DFT results

LAK on r²SCAN geometries gives an O atom (bonded to 2 Ga and 1 Zn; 2.49 Å from the defect) at interstitial H (charge -1; as H on metal; nearest metals Ga at 1.5 Å, Ga at 2.5 Å, Zn at 2.8 Å, Ga at 3.3 Å and Ga at 3.4 Å) in low-density a-InGaZnO4 model with ρ = 5.53 g·cm⁻³ (remark: such values missed their lab check; a learned potential made the glass; usually not the lowest form at this charge; includes a lasting rearrangement of the glass) a ¹⁷O quadrupole coupling C_Q (eQV_zz/h) of 4.56 MHz.